| crystal | space group | case | theory | remark | result |
|---|---|---|---|---|---|
| tetragonal moly disilicide (MoSi2) | I4/mmm, No. 139 | vacancy-mediated Co diffusion, substituting for Mo, as a complex with a vacant Mo site | optB86b-vdW on r2SCAN geometries | the same calculation in r2SCAN missed its lab check; may not be converged with the cell's size; an upper bound; a lower path may be missing | E_a for diffusion at constant c_v 5.56 eV |
| Si(100)-2×1 surface saturated with H–Si–Si–OH dimers, all oriented the same way within a row | - | O atom (bonded to C and Ti; one of 4 alike) of intact adsorbed Ti(OMe)4, coverage = 0.85/nm2 | r2SCAN ΔSCF on r2SCAN+rVV10 geometries | its lab check passed, but had no case like this; the surface is metastable, as it has a lower form; at best metastable, as a reacted form is lower | binding energy E_b of the oxygen 1s level with respect to the vacuum level of the surface without adsorbates (calibrated to one measured line) 535.69 eV |
| amorphous oxide of Ga and Zn in the atomic ratio 1:1 | - | O atom (bonded to 2 Ga and 1 Zn; 3.08 Å from the defect) at interstitial H (charge -1; as H on metal; nearest metals Zn at 1.7 Å, Zn at 1.7 Å, Zn at 3.2 Å, Ga at 3.3 Å and Ga at 3.3 Å) | LAK on r2SCAN geometries | such values missed their lab check; a learned potential made the glass; usually not the lowest form at this charge | ¹⁷O quadrupole coupling constant (C_Q) -4.54 MHz |
| gaseous BBr3(py) | - | name: tribromo(pyridine)boron | G0W0@ωB97X-D3(BJ)//ωB97X-D3(BJ) | not checked against measurements | E_B of occupied level 18 (numbered from the HOMO, degenerate levels grouped) 22.1 eV; E_B of occupied level 19 (numbered from the HOMO, degenerate levels grouped) 23.0 eV; E_B of occupied level 20 (numbered from the HOMO, degenerate levels grouped) 23.1 eV; E_B of occupied level 21 (numbered from the HOMO, degenerate levels grouped) 24.2 eV; E_B of occupied level 22 (numbered from the HOMO, degenerate levels grouped) 25.8 eV; E_B of occupied level 23 (numbered from the HOMO, degenerate levels grouped) 26.8 eV |
| Si3N4(0001) (β phase, OH: 6.0 nm⁻², NH: 6.0 nm⁻²) | - | Hf atom (in C12H33HfN4; bonded to 4 N, and to O of the surface) of reacted Hf(NEtMe)4 (turned into C12H33HfN4 (with H from the slab, on O)), coverage = 0.67/nm2 | HSE06 ΔSCF on r2SCAN+rVV10 geometries | not checked against measurements; the surface is metastable, as it has a lower form; other products may be lower; less sure for a transition metal in a compound | ΔBE(Hf 4f7/2) vs. Hf bonded to 4 N in Hf(NEtMe)4(g) 1.27 eV |
| gas-phase dissociative electron attachment e⁻ + SnMe2(iPr) → SnMe(iPr)⁻ + CH3 | - | - | CCSD(T)//ωB97X-D3(BJ) | not checked against measurements | thermodynamic threshold energy at 0 K 0.81 eV |
| bare MgO(100) | - | C atom (bonded to 2 H, O and C; one of 4 alike) of intact adsorbed Si(OEt)4, coverage 0.71 per nm² | HSE06 ΔSCF on r2SCAN+rVV10 geometries | not checked against measurements | C 1s binding energy shift relative to gas-phase Si(OC2H5)4 (C bonded to 2 H, O and C) -1.04 eV |
| β-ZrF4(100) plus one ZrF4 formula unit | - | reaction Zr* + 4 F* + PEt3(g) → ZrF4(PEt3)(g) at the added Zr atom (originally bonded to 6 F), 1.54 nm² surface cell | r2SCAN+rVV10 | not checked against measurements | overall energy of reaction per atom etched 1.05 eV |
| wurtzite aluminium nitride | P63mc, No. 186 | Mo_Al defect, charge -1, spin 2, about C1 symmetry, nucleus: Al with 4 N at 1.86 to 1.91 Å, 3.13 Å from the atom with the most spin | r2SCAN on HSE06 geometries | the isotropic part lacks core polarization | ²⁷Al isotropic hyperfine coupling constant 6.43 MHz; ²⁷Al dipolar hyperfine coupling b (A_∥ = a_iso + 2b) 0.45 MHz |
| La2Si2O7 in the amorphous state | - | reaction Si-O + NH3 → Si-NH2 + H-O of one molecule with one Si-O bond, avg. over 2 typical bond sites | PBE0-D3(BJ) on r2SCAN+rVV10 geometries | barely checked against measurements; a learned potential made the glass; probably about 0.2 eV too low, to judge by coupled cluster on molecules; the search is unsure in glasses with a metal; at some sites the attacked bond doesn't fully break; a higher saddle may lie on the way; at some sites it includes a lasting rearrangement of the glass | transition-state energy relative to the gas-phase molecule and pristine glass 2.17 eV |
| cubic zirconium(III) nitride (ZrN) | Fm-3m, No. 225 | isolated [111] wire in vacuum, 0.62 nm in diameter,, 20 atoms per unit cell, composition Zr10N10 | RPBE on rescaled r2SCAN geometries | - | broadened density of states at the Fermi level (E_F in the band gap) 0.128 states/(eV atom) |
| amorphous In-Zn oxide (In:Zn = 5:1) | - | O atom (bonded to 3 In; 3.79 Å from the defect) at an O vacancy holding one H (charge -1; as H on metal; the missing O was bonded to 3 In; nearest metals In at 1.7 Å, In at 1.9 Å, In at 2.3 Å, Zn at 3.0 Å and In at 3.8 Å) | r²SCAN | not checked against measurements; a learned potential made the glass; it may ionize in a larger cell; metals trap two of the electrons, and in HSE06 such forms are almost never as stable as charge +1; without the cell's charged background, about 0.2 eV higher per unit of positive charge; with the core hole its sign may differ | O 1s BE shift (initial state only) vs. mean O BE of the defect-free film -0.02 eV; O 1s BE shift (initial state only, same atom, defective minus pristine) -0.19 eV |